strontium magnesium tetrafluoride (I41/a); hybrid DFT (HSE06) (remark: doubtful: the cell is unstable against strain in DFT); bulk elastic modulus 62 GPa
Ta3Ru (Cmcm); mBEEF; E_f -0.3 eV atom⁻¹